DFT results

compound & symmetry & functional & total magnetic moment per atom [Bohr magnetons per atom] \\
\hline
LaCr$_{2}$Al$_{20}$ & Fd-3m, no. 227 & r2SCAN & 0.14 \\
La$_{6}$CoNi$_{3}$ & P2$_{1}$/c, no. 14 & r2SCAN & 0.00 \\
Na$_{2}$LiUBr$_{6}$ & P2$_{1}$/c, no. 14 & r2SCAN+U & 0.30 \\
Ba$_{2}$LaZnSe$_{5}$ & Cmc2$_{1}$, no. 36 & r2SCAN+rVV10 & 0.00 \\
Li7PuO6 & R3 & r2SCAN+U & 0.21 \\
Li$_{3}$TlPa$_{2}$Se$_{6}$ & C2/m, no. 12 & r2SCAN+rVV10 & 0.00 \\
BiMnBr$_{5}$ & C2/c, no. 15 & r2SCAN+U+rVV10 & 0.00 \\
Mn$_{7}$Si$_{3}$O$_{14}$ & P2$_{1}$, no. 4 & r2SCAN+U & 0.00 \\
Ca$_{2}$MnNi$_{4}$Ge$_{3}$ & P-4m2, no. 115 & r2SCAN & 0.00 \\
AgTi4(PO4)6 & P-1 & r2SCAN & 0.03 \\
Al$_{2}$TiBr$_{8}$ & Pnnm, no. 58 & r2SCAN+U+rVV10 & 0.00 \\
NaAmBO$_{3}$ & C2/m, no. 12 & r2SCAN & 1.17 \\